- SnAuAg (I4/mmm, No. 139), +3% uniaxial strain along [110], other dimensions held: MACE-MPA-0 (machine-learned potential) ΔE vs. the undeformed cell 5.455 meV atom⁻¹, stress along the uniaxial loading direction (positive for tension) 2.597 GPa
- ZnMgSe2 (Cm, No. 8), +0.8% biaxial strain in the (100) plane: PET-MAD-S 1.6 (machine-learned potential) ΔE vs. the undeformed cell 0.920 meV atom⁻¹, average in-plane stress (σxx + σyy)/2 (tensile > 0) 0.731 GPa
- Zn2CdMgO4 (P3m1, No. 156), +2.25% biaxial strain in the (0001) plane: DFT-PBE ΔE vs. the undeformed cell 6.423 meV atom⁻¹, average in-plane stress (σxx + σyy)/2 (tensile > 0) 3.422 GPa
- K3CsCl4 (R-3m, No. 166), -0.8% uniaxial strain along [11-20]: SevenNet-l3i5+D3(BJ) (machine-learned potential) ΔE vs. the undeformed cell 0.113 meV atom⁻¹, stress along the uniaxial loading direction (positive for tension) -0.138 GPa